Calculations on Zr$_2$Nb$_2$VN$_5$ [P3m1, No. 156] with PET-OMAD-S (machine-learned potential) yield a volume per atom of 10.7 Å^3/atom. Calculations on pyrochlore calcium pyrotantalate with B3LYP+SOC yield a computed direct gap E$_g$,dir of 4.002 eV. With PBEsol+DMFT, we obtain for TaMnIrAl [F-43m, No. 216] a largest persistent d-electron local moment in the paramagnet of 0.068 μB and a max. d-shell μ$_{inst}$ of 1.702 μB. With GGA-PBEsol, we obtain for Fe2CoPtNi2 [P4mm] (remark: without LO-TO splitting) a maximum zone-center phonon frequency (no LO-TO splitting) of 285 cm-1.